Computed values

We ran r2SCAN+rVV10 on a surface O atom (bonded to 3 Hf, and to Hf of the adsorbate; 1.3 Å below the adsorbate-free surface's top heavy atom) beside the adsorbed product of the step Hf(NMe2)3* → Hf(NMe2)2* + NMe2* (earlier: Hf(NMe2)4 dissociates at its bond to NMe2) on bare monoclinic HfO2(-111) (coverage 0.76 per nm²) (remark: the product may have lower forms) and found that its distance from O to its nearest bonded Hf neighbour is 2.07 angstrom, its longest O–Hf bond length is 2.19 angstrom and its O–Hf bond length to the adsorbate is 2.54 angstrom.